According to DFT (LDA), Cl on the O site (next to 2 B) in YBO2Se (space group Cmc2_1) (substitution level 1/12) (remark: doubtful: it includes the strain energy of another functional's geometry) has a substitutional energy of 6.33 eV.
At the BEEF-vdW level, YBiO2I2 (space group P4mm) shows an elastic tensor component C13 of 6.35 GPa, an elastic tensor component C33 of 17.24 GPa, an elastic tensor component C44 of 4.87 GPa and an isotropic Poisson ratio (VRH) of 0.248.
At the DFT (r2SCAN) level, a neutral Sr vacancy (site 2 of 2) in Sr3HfFe2O9 (space group P-3m1) (45-site supercell) shows an average outward displacement of the defect's nearest neighbors of 0.096 Å and a maximum host-atom displacement Δr_max of 0.132 Å.
At the hybrid DFT (HSE06) level, Ca3GeN3 (space group R-3) (remark: doubtful) shows a calculated largest gap near E_F of 1.251 eV.
At the hybrid DFT (HSE06) level, the Fe2Al(110) surface (space group I4_1/amd) (thickness t = 5.0 Å) (remark: doubtful: it includes the strain energy of another functional's geometry) shows a surface energy per unit area of 1.91 J/m².
According to AM05+SOC, HfPtNiZn (space group F-43m) has a density of states N(E) averaged over approximately E_F ± 0.4 eV of 0.592 states/eV per atom.
According to DFT (r2SCAN), Nb3WSi2C6 (space group P3m1) has a cell length a of 3.235 Å and a c lattice constant of 16.83 Å.
According to DFT (r2SCAN), a neutral C vacancy (site 4 of 5) in Ta3TiVC5 (space group R3m) (40-site supercell) has an average outward displacement of the defect's nearest neighbors of 0.064 Å.
At the hybrid DFT (HSE06) level, W on the Nb site in Ta2NbCN2 (space group P3m1) (substitution level 1/4) shows a substitutional energy of 0.54 eV.
According to AM05, Ni on the Cu site (site 2 of 2) in CuBiO2 (space group P-1) (substitution level 1/6) (remark: doubtful: it includes the strain energy of another functional's geometry) has a substitutional energy of 0.82 eV.
According to DFT (PBEsol), the Rb2N3I(100) surface (space group P4/mbm) (thickness t = 9.3 Å) has a valence band maximum below the vacuum level of 5.31 eV.
At the HSE12s level, Fe on the Nb site in WC-type NbN (substitution level 1/18) shows a density of states N(E) averaged over approximately E_F ± 0.4 eV of 0.080 states/eV per atom, a spin polarization around the Fermi energy of 42.67 %, a net spin magnetisation per cell of 2.95 μ_B and a maximum site-projected spin moment of 3.588 μ_B.
According to hybrid DFT (HSE06), Bi on the Ti site (site 2 of 2) in HfTi2SiO8 (space group Cmm2) (substitution level 1/4) (remark: doubtful: it includes the strain energy of another functional's geometry) has a substitutional energy of 8.52 eV.
According to DFT (r2SCAN), a neutral Ga-on-Sb antisite in Y6GaSb2 (space group P31m) (27-site supercell) has an average outward displacement of the defect's nearest neighbors of -0.058 Å and a maximum host-atom displacement Δr_max of 0.143 Å.
According to DFT (PBEsol), a thin film exposing the (001) face of Ni2PtF8 (≈8-Å-thick layer with the outermost F substituted by Br, indices in the ordered crystal's lattice basis) has an average nearest-neighbor distance of 2.090 Å, a thickness t measured between outermost atomic centres of 10.03 Å and a nearest-neighbour distance from a substitution site to the rest of the slab of 2.358 Å.
According to optB86b-vdW, Ta3Mo (space group I4/mmm) has a density of states N(E) averaged over approximately E_F ± 0.2 eV of 1.055 states/eV per atom.
According to OFR2, Ag substituting for Ir (site 2 of 3) in La2Ir5B4 (space group Fmmm) (1 in 15) (remark: doubtful: it includes the strain energy of another functional's geometry) has a substitutional energy of 2.64 eV.
According to TM, S on the O site (next to 1 Ge, 1 Hf and 1 Si) in HfGeSi2O8 (space group Cmm2) (substitution level 1/16) (remark: doubtful: it includes the strain energy of another functional's geometry) has a substitutional energy of 4.64 eV.
According to DFT (r2SCAN), the HfCoSi(100) surface (space group P4/nmm) (thickness t = 9.2 Å) has a density of states N(E) averaged over approximately E_F ± 0.2 eV of 0.634 states/eV per atom.
At the r2SCAN+D3(BJ) level, an atomically thin sheet of ThNI (space group P4/nmm) (3-layer) shows a valence band maximum below the vacuum level of 6.18 eV.
According to r2SCAN+SOC, P on the C site (site 2 of 4) in Zr6NbMoC8 (space group C2/m) (substitution level 1/24) (remark: doubtful: it includes the strain energy of another functional's geometry) has a substitutional energy of 0.22 eV.
At the DFT (PBEsol) level, Zr on the Y site (6-fold site) in YCo3Ga2 (space group P6/mmm) (substitution level 1/6) shows a density of states N(E) averaged over approximately E_F ± 0.4 eV of 1.033 states/eV per atom, a spin polarization around the Fermi energy of -22.37 %, a net spin magnetisation per cell of 4.112 μ_B and a maximum site-projected spin moment of 0.695 μ_B.
At the DFT (PBEsol) level, the HfZr2NbN4(11-20) surface (space group R3m) (thickness t = 7.9 Å) shows a surface energy per unit area of 2.84 J/m².
At the EAM (force field) level, CoCuAl5 (space group R3m) (remark: doubtful: it relaxed to a cell whose proportions differ from the given one's by over 8%) shows an elastic tensor component C44 of 34.62 GPa, an isotropic Poisson ratio (VRH) of 0.321, a longitudinal wave speed c_L in a polycrystal of 5.921 km s⁻¹, a polycrystalline shear wave velocity of 3.041 km s⁻¹ and an elastic-constant Debye temperature T_D of 409.8 K.
According to DFT (PBEsol), CdMgZn4Te6 (space group Cm) has a CBM effective mass of 0.09 m₀.
According to DFT (PBEsol), Hf3Sc3Ru4Ga2 (space group I4/mmm) has a density of states N(E) averaged over approximately E_F ± 0.4 eV of 0.333 states/eV per atom, an isotropic shear modulus μ (Hill approximation) of 77.52 GPa, a VRH Young's modulus of 198.6 GPa, a maximum phonon frequency at Γ (simulation cell) of 286.2 1/cm, a ΔH_mix relative to Sc3Ru2Ga (P4/mmm) and Hf3Ru2Ga (P4/mmm) of -51.86 meV atom⁻¹ and an isotropic Poisson ratio (VRH) of 0.281.
At the hybrid DFT (HSE06) level, a neutral Ni vacancy (next to 2 Al and 10 Ni) in Ni8Al (space group I4/mmm) (27-site supercell) shows a net spin magnetisation per cell of 16.58 μ_B and a maximum site-projected spin moment of 0.960 μ_B.
According to hybrid DFT (HSE06), the BaRhPd2Ga4(11-20) surface (space group R-3m) (thickness t = 10.6 Å) has a density of states N(E) averaged over approximately E_F ± 0.2 eV of 0.499 states/eV per atom.
At the DFT (LDA) level, Ir substituting for Al in beta-Al2TiO5 (space group Cmcm) (1 in 12) (remark: doubtful: it includes the strain energy of another functional's geometry) shows a substitutional energy of 7.70 eV.
According to DFT (r2SCAN), an atomically thin sheet of ordered Hf0.25Zr0.5Ti0.25S2 has a valence band maximum below the vacuum level of 6.62 eV.
At the SCAN level, Sr4CaBi2O2 (space group P4/mmm) shows a volume of 28.0 A^3/atom.
According to MS1, the (100) surface of Sr2In3Bi2 (space group C2/m) (11.2 Å film) (remark: doubtful: it includes the strain energy of another functional's geometry) has a surface energy per unit area of 0.42 J/m².